Computed values

| Compound | Space group | Functional | Shortest Zn-Zn interatomic distance [Å] |
|---|---|---|---|
| hcp zinc | P6₃/mmc | rev-vdW-DF2 | 2.643 |